First-principles data

According to r²SCAN, cleavage through a sheet of Zr on Mo sites in the (100) plane of Mo in Im-3m (2.52 Zr per nm² or 1 per 4 primitive cells of the plane, neutral cell, cut between atomic planes 1.58 Å apart, with Zr on the relaxed surface after cleaving) (remark: r2SCAN probably overstates the clean faces' magnetism) has a vacuum work function (of the face with Zr) of 3.72 eV.